At the r2SCAN+rVV10 level, 3.12 cat.% Si-doped tetragonal HfO$_2$ (P42/nmc) with 3.12% uncompensated O vacancies per O site (stress-free, one quasi-random Hf31SiO62 cell) (remark: the cell is held, and may deform if free) shows an effective frequency of the polar phonons of 152 1/cm. According to scalar-relativistic r2SCAN, an isolated pair of neutral Rb and Pb atoms (lowest electronic state found, spin-unrestricted) has a net number of unpaired spins at a separation of 1.4 Å of 1, a net number of unpaired spins at a separation of 1.5 Å of 1, a net number of unpaired spins at a separation of 1.6 Å of 1, a net number of unpaired spins at a separation of 1.8 Å of 1, a net number of unpaired spins at a separation of 2 Å of 1 and a net number of unpaired spins at a separation of 2.2 Å of 1.